Computed values

In6AlP2As5 (space group Cm), neutral indium-on-phosphorus antisite (In_P) (next to 4 In), 42-site supercell
functional: r2SCAN meta-GGA
remark: doubtful: the moment doesn't fit the electron count, so bands are partly filled on this k-mesh
total spin magnetic moment of the cell: 1 μB
highest spin moment of any atom: 0.137 μB

Sc2CuAg3 (space group P4mm)
functional: DFT (PBEsol)
volume per atom: 17.2 Å3/atom

H-type La2Si2O7
functional: DD-r²SCANH
computed widest DOS gap near the Fermi level EF: 8.306 eV
computed ε(lowest unoccupied) − ε(highest occupied): 8.306 eV

CaPt4Au8 (space group C2/m)
functional: MGGAC
density of states within about 0.4 eV of the Fermi energy: 0.397 states/eV per atom

Sc2IrCrO8 (space group Cmmm), neutral oxygen vacancy (V_O) (next to 1 Cr and 2 Sc), 24-site supercell
functional: r²SCAN+SOC
density of states within about 0.4 eV of the Fermi energy: 0.357 states/eV per atom
total spin magnetic moment of the cell: 5.293 μB
highest spin moment of any atom: 1.970 μB
maximum on-site orbital magnetic moment (absolute value): 0.212 μB

Fe2Co4SiGe3 (space group Pmm2)
functional: OFR2
remark: doubtful: it includes the strain energy of another functional's geometry
ΔE_mix vs. Pmma FeCo2Ge2 and Pmma FeCo2Si2: 3.372 meV atom⁻¹

In4Se3S (space group P-3m1), neutral selenium vacancy (V_Se) (site 2 of 3), supercell size: 48 atoms, reference: pure elements
functional: optB88-vdW
remark: doubtful: it includes the strain energy of another functional's geometry
formation energy: 1.93 eV

Sc8C3NS3 (space group R-3m), neutral carbon-on-sulfur antisite (C_S), 30-site supercell
functional: HSE06 hybrid DFT
remark: doubtful: the average over energy may be far from the value at the Fermi level itself, and can even change the other way
density of states within about 0.4 eV of the Fermi energy: 0.162 states/eV per atom

Y3Ta6ON11 (space group Cm), long dopant–dopant distance
functional: DFT (PBEsol)
density of states within about 0.4 eV of the Fermi energy: 0.226 states/eV per atom

Pt2PdGe4 (space group R-3m)
functional: PET-MAD-S 1.6 (machine-learned potential)
remark: without LO-TO splitting
maximum zone-center phonon frequency (no LO-TO splitting): 220 1/cm

TaVP2O10 (space group P4mm)
functional: DFT (PBEsol)
low-frequency dielectric constant: 14.0

Co2Cu3Al2 (space group C2/m)
functional: r2SCAN meta-GGA
density ρ: 7.404 g cm⁻³
average nearest-neighbor distance: 2.415 angstrom
Cu–neighbour distance averaged over the 12 closest atoms: 2.578 angstrom